Computed values

formula & symmetry & case & theory & result & expt. \\
\hline
zinc blende InP & - & (001)-plane biaxial strain: -1.5% & GGA-PBEsol & density 4.827 g/cm³; mean distance to the nearest neighbour 2.536 Å; shortest distance from In to its first shell of neighbours 2.536 Å; longest distance from In to its first shell of neighbours 2.536 Å; strain normal to the (001) plane 1.651 % & unstrained InP (F-43m): density = 4.79 g/cm³ (300 K) \\
K$_4$HBr$_3$ & #221 & - & GGA-PBEsol & volume 33.5 Å³ per atom & - \\